DFT (PBEsol) run on FeNi2Ge3(101) [Pnma] finished: work function = 4.80 eV